First-principles data

r2SCAN + one-dimensional multiphonon theory with HSE06 coupling predicts that the point defect Tc_{In} in c-In2O3 (on In bonded to 6 O at 2.19 Å on average, magnetization 2 μB per cell at charge +2 and 3 μB per cell at charge +1, not the lowest-energy form at charge +1) (remark: the host also self-traps holes; the repulsion is overstated; such values missed their lab check badly, and real capture can be far faster) has a direct multiphonon hole capture cross-section at 300 K, charge state +1 of 6.5e-21 cm². RPBE predicts that diffusion of the interstitial Cu along the Σ5 (210)[001] symmetric tilt grain boundary in rock-salt TiN (remark: not checked against measurements) has a segregation energy relative to the same defect in bulk TiN (negative = favourable) of -6.42 eV. optB88-vdW//rev-vdW-DF2 gives the PtF6/Pt(111) adsorption system (remark: the same calculation in rev-vdW-DF2 missed its lab check on binding energies) a ΔG_ads (harmonic approximation, 200 °C, 10 Pa) of -2.11 eV, a ΔG_ads (harmonic approximation, 300 °C, 10 Pa) of -1.85 eV and a ΔG_ads (harmonic approximation, 400 °C, 10 Pa) of -1.59 eV. PBEsol on HSE06 geometries predicts that the C_{O}-Zr_{Hf} complex in polar orthorhombic HfO2 [Pca2_1] (charge -1, spin 1/2, on the O site with 4 Hf at a mean 2.18 Å, about C1 symmetry, nucleus: Hf with 6 O at 2.08 to 2.31 Å and 1 C at 2.22 Å, 2.22 Å from the atom with the most spin) (remark: this charge is never the stable one; the electron may be partly the host's own) has a Voronoi spin population of the atom of 0.035 electrons. RPBE//rev-vdW-DF2 gives the reaction Co(CH2CHCH2)(CO)3* → Co(CH2CHCH2)(CO)2* + CO* on Co(0001) (remark: it probably has a faster way to split; the saddle is mainly another motion than the bond's breaking) an ETS relative to the gas-phase reactant of -0.09 eV. LAK on r2SCAN geometries predicts that a Zn atom (neighbours O at 1.98 and 2.10 Å; H at 1.56 Å; nearest metal Zn at 2.71 Å; 1.56 Å from the defect) at an O vacancy with one H 2.6 Å away (charge -1; as H on metal; the missing O was bonded to 4 Zn; the metals nearest to the vacant site are Zn at 1.5 Å, Zn at 1.6 Å, Zn at 1.8 Å, Zn at 2.1 Å and Zn at 3.5 Å) in a-GaZnO (Ga:Zn = 1:2) (remark: such values missed their lab check; a learned potential made the glass; metals trap two of the electrons, and in HSE06 such forms are almost never as stable as charge +1; the sign means little, as η is near 1) has an electric quadrupole interaction constant C_Q(⁶⁷Zn) of 31.4 MHz and an EFG asymmetry parameter η of 0.96. HSE06 at r2SCAN's lattice gives the Vac_{Ge}-O_{i} complex in zinc-blende Si0.5Ge0.5 (an ordered alloy, charge 0, C2v symmetry, local vibrational mode: the highest of 5, an asymmetric Si-O-Si stretch) a harmonic vibrational frequency (64-site supercell, single k-point) of 848 cm^-1. ωB97M-V//ωB97X-D3(BJ) predicts that the gas-phase Cl/N(CH3)2 exchange between InCl3 and Al(N(CH3)2)3 yielding In(N(CH3)2)Cl2 and Al(N(CH3)2)2Cl (remark: not checked against measurements) has a ΔH_rxn at 298 K of 5.9 kJ/mol, a ΔGr at 1 bar and 100 °C of -3.4 kJ/mol, a ΔGr at 1 bar and 200 °C of -5.5 kJ/mol, a ΔGr at 1 bar and 300 °C of -7.5 kJ/mol and a ΔGr at 1 bar and 400 °C of -9.5 kJ/mol. rev-vdW-DF2 predicts that SnSSe(S-Sn-Se)/HfSe2 in AbC AbC stacking, SnSSe on top and its atoms listed from the bottom (sites labeled bottom to top, uppercase for anions and lowercase for cations, strained to the same lattice parameter) (remark: not checked against measurements; sensitive to the choice of valence shells) has an interlayer distance between facing atomic planes of 2.917 angstrom. rev-vdW-DF2 predicts that the reaction Mo((CH3)3CN)2(N(CH3)2)2* → Mo((CH3)3CN)2(CH3NCH2)(N(CH3)2)* + H* on Mo(321) precovered with 3.0 N(CH3)2 per nm² (1.67 nm² of surface per periodic cell) (remark: this method missed its lab check on clean surfaces' barriers; it binds differently on the clean surface; the clean surface's value is doubtful; further bonds break past the saddle) has a transition-state destabilisation relative to the clean surface, both energies referenced to the gas (positive = less stable) of 4.60 eV. optB88-vdW//rev-vdW-DF2 predicts that the reaction CH3CH* + O* → CH3C* + OH* on Ir(100) (remark: the same calculation in rev-vdW-DF2 missed its lab check; a lower minimum lies just before the saddle) has an activation barrier from reactants adsorbed at infinite separation of 0.43 eV. r2SCAN on HSE06 geometries gives the point defect Tc_{Si} in alpha-quartz SiO2 (spin-1/2 center with charge 0 and roughly C2 symmetry) (remark: the ground state is unsure) a summed spin population Σρ(O) of 0.23 electrons, a summed spin population Σρ(Si) of 0.02 electrons and a summed spin population Σρ(Tc) of 0.74 electrons. r2SCAN with semicore states predicts that an In atom (bonded to 6 O at 2.11 to 2.31 Å) (the lower in coupling of 2 such) in a-InZnO (In:Zn = 1:1) (melt-quench model no. 5, without defects) (remark: such values missed their lab check, which had only other elements; a learned potential made the glass; the sign means little, as η is near 1) has a ¹¹⁵In quadrupolar coupling constant C_Q of -121 MHz. RPBE//r2SCAN+rVV10 gives the reaction Co* + HfCl4(g) → [1 Hf in Co's place, with 2 Cl adsorbed]* + CoCl2(g) at a top Co atom (originally bonded to 5 O) on clean CoO(100) surface (simulation cell with a 1.42 nm² cross-section parallel to the surface) (remark: not checked against measurements) a reaction energy for the conversion step of -0.97 eV. RPBE + harmonic transition-state theory on rescaled rev-vdW-DF2 geometries and vibrations predicts that outward migration of boron at the Si/Ti-terminated (0001) surface of Ti5Si3 (2.1 B/nm², most stable site at 2.15–4.3 Å depth → most stable site at depth ≤ 2.15 Å) (remark: not checked against measurements) has a log₁₀(k/s⁻¹) at 200 °C of -19.7, a log₁₀(k/s⁻¹) at 300 °C of -14.0 and a log₁₀(k/s⁻¹) at 400 °C of -9.9. transition-state theory with Eckart tunneling on ωB97M-V//ωB97X-D3(BJ) predicts that the protonolysis reaction SiHCl3(g) + CH3C(O)OH(g) → SiCl3OC(CH3)(O)(g) + H2(g) (remark: this method missed its lab check on rates) has a log10(k∞/k_coll) at 100 °C of -17.0, a log10(k∞/k_coll) at 200 °C of -14.7, a log10(k∞/k_coll) at 300 °C of -13.2 and a log10(k∞/k_coll) at 400 °C of -12.1.